Computed values

| Formula | System | Theory | Remark | ΔH_298 with respect to the isolated reactants [kJ/mol] |
|---|---|---|---|---|
| entrance-channel complex of the gas-phase GeCl(CH3)3 + Al(CH3)3 → Ge(CH3)4 + Al(CH3)2Cl exchange reaction | spin multiplicity 1 | r²SCAN-D4//ωB97X-D3(BJ) | not checked against measurements | -42.7 |